Computed values

monoclinic Li4FeTeO6 (space group C2)
functional: r2SCAN+U
effective density of valence states at 300 K: 6.4e+20 per cm³
distance to the next valence band of its spin: 2.22 eV
distance to the valence top of the other spin: 0.96 eV

Hf3AlC2 MAX phase
functional: r2SCAN
nearest neighbours (Hf–C): 2.23 Å
nearest neighbours (Hf–Al): 3.01 Å

tetragonal CaPdAuGe (space group P4/nmm)
functional: r2SCAN
resistivity times mean free path along worst axis: 16.0 ×10⁻¹⁶ Ω m²

hexagonal PaHBr2 (space group P63/mmc)
functional: r2SCAN+rVV10
computed whole band gap of the insulating spin: 4.69 eV